Formula; Functional; Remark; Reaction energy with each species adsorbed separately [eV]
CHCHCHCO* → CHCHCHC* + O* on Cu(111); RPBE//rev-vdW-DF2; not checked against measurements; 0.77